DFT results

r²SCAN gives ZnBaAsF (#129) a net magnetization of 0.00 μB per atom.

r²SCAN gives Ce₂SrN₃(0001) (#194) a vacuum work function of 2.86 eV.

HSE predicts that AlBaBO₄ (#146) has a cell volume per atom of 13.5 Å^3/atom.

Boltzmann equation in r2SCAN+rVV10 gives In₂Mg₃Se₆ (#146) a wave-like tunneling fraction of the lattice thermal conductivity at 300 K from the Boltzmann transport equation with r2SCAN of 2.00 %, a lattice thermal conductivity anisotropy ratio κ_max/κ_min at 300 K (BTE, r2SCAN) of 1.21, a lattice thermal conductivity along the least conductive direction at 300 K (BTE, r2SCAN) of 3.21 W/m·K, a mean relative phonon linewidth at 300 K (BTE, r2SCAN) of 1.30 % and a κl,avg (300 K, phonon BTE, r2SCAN) of 3.43 W/m·K.

r²SCAN gives Al₃Pd₂La(112̄0) (#191) a surface energy γ of 1.45 J/m^2.

r2SCAN+U with independent particles and HSE06's gap, where absorption reaches 1 per μm gives hausmannite (Mn₃O₄) (gap: HSE06, wavelength: 193, thickness: 500) (remark: by direct transitions alone, 0.04 eV above the indirect gap) an optical absorption edge taken at α = 1 μm⁻¹ of 2.80 eV.

r2SCAN+rVV10 gives chalcopyrite GaAgS₂ a G of 18 GPa and a modulus of elasticity of 51 GPa. In experiments on it, the shear modulus is 19 GPa and the Young's modulus is 52 GPa.

r2SCAN+rVV10 gives In₂GeTe (#122) a cell volume per atom of 32.2 Å^3/atom.

r²SCAN gives Mo₈W₂Nb(311̄) (#12) a surface energy γ of 3.46 J/m^2.

HSE predicts that KInTe2 (I4/mcm) has a computed Eg (direct) of 1.99 eV and a computed band gap with SOC of 1.57 eV.

r2SCAN+U, with independent particles gives Ba2GdCu3O6 (P4/mmm) (gap: own, wavelength: 428, period: 117, width: 35, height: 176) an optical constant n of the film at a wavelength of 428 nm of 2.29 and an extinction coefficient k of the film at 428 nm of 0.33.

r2SCAN+rVV10 gives BeSO4 (I-4) a crystallographic density Dx of 2.59 g/cm^3, an energy above the lowest-energy combination of other phases of -174 meV per atom and a cohesive energy of the solid of 5.05 eV/atom. When BeSO4 (I-4) is measured, the density is 2.5 g/cm³ (tetragonal, 298 K).